Calculated properties

Formula; Case; Method; Remark; Shortest bond from adsorbate Ru to surface Si [Å]; Shortest bond from adsorbate C to surface Si [Å]; Largest change in Ru-C bond length on adsorption [Å]; Largest change in C-C bond length on adsorption [Å]; Largest change in C-H bond length on adsorption [Å]
RuCp2 adsorbed on bare Si(111), with adatoms and rest atoms (2×2); coverage 0.65 per nm², intact; r²SCAN+rVV10; partly dissociated, with a bond stretched by over 18%; 2.27; 1.94; 1.760; 0.102; 0.022